Compound & Space group & Case & Method & Remark & Result & lab value \\
\hline
ZrHfCu$_{2}$ & Pmma, no. 51 & at 16 GPa & WC & doubtful: the k-mesh, or the interpolation on it, may be too coarse & total density of states (TDOS) at E$_{F}$ 0.871 states/eV per atom & - \\
δ-niobium(III) nitride & - & - & GGA-PBE & doubtful & total density of states (TDOS) at E$_{F}$ 0.435 states/eV per atom & - \\
TiPdAgIn & F-43m, no. 216 & at 4 GPa & SCAN & - & total density of states (TDOS) at E$_{F}$ 0.449 states/eV per atom; mean Fermi velocity ⟨v$_{F}$⟩ 3.911 10⁵ m/s & - \\
Ge$_{2}$VSbTe$_{5}$ & P3m1, no. 156 & - & optB88-vdW & - & total density of states (TDOS) at E$_{F}$ 0.504 states/eV per atom; degree of spin polarisation around E$_{F}$ 92.31 %; largest on-site spin moment 2.125 μB & - \\
TaMoC$_{2}$ & R-3m, no. 166 & - & AM05 & - & total density of states (TDOS) at E$_{F}$ 0.429 states/eV per atom; mean Fermi velocity ⟨v$_{F}$⟩ 6.214 10⁵ m/s & - \\
PtNiGeSi & Pmn2$_{1}$, no. 31 & +1.5% shear strain between [100] and [010] & LDA & - & total density of states (TDOS) at E$_{F}$ 0.312 states/eV per atom & - \\
NbW & Cmmm, no. 65 & - & LAK & - & total density of states (TDOS) at E$_{F}$ 0.751 states/eV per atom; mean Fermi velocity ⟨v$_{F}$⟩ 6.457 10⁵ m/s & - \\
delta′-dititanium nitride & - & - & optB88-vdW & - & total density of states (TDOS) at E$_{F}$ 0.417 states/eV per atom & - \\
layered LiTiO2 & R-3m & - & LAK & - & total density of states (TDOS) at E$_{F}$ 0.386 states/eV per atom; mean Fermi velocity ⟨v$_{F}$⟩ 4.399 10⁵ m/s & - \\
indium monobismuthide & Pmmn, no. 59 & -3% biaxial strain in the (001) plane & r2SCAN+D4 & - & total density of states (TDOS) at E$_{F}$ 0.412 states/eV per atom & - \\
rock-salt ZnTe & Fm-3m & - & GGA-PBE & - & total density of states (TDOS) at E$_{F}$ 0.570 states/eV per atom; mean Fermi velocity ⟨v$_{F}$⟩ 5.789 10⁵ m/s; G$_{VRH}$ 22.13 GPa; Hill Young's modulus E$_{H}$ 58.41 GPa; stiffness matrix element C11 92.14 GPa; stiffness matrix element C12 34.88 GPa & ZnTe (F-43m): shear modulus = 23 GPa (polycrystal, 298 K), Young's modulus = 61.3 GPa (bulk sample, nanoindentation) \\
TaTiSi$_{2}$ & Pmc2$_{1}$, no. 26 & on the lattice of ZrTiSi2 & r²SCAN & doubtful & total density of states (TDOS) at E$_{F}$ 0.464 states/eV per atom & - \\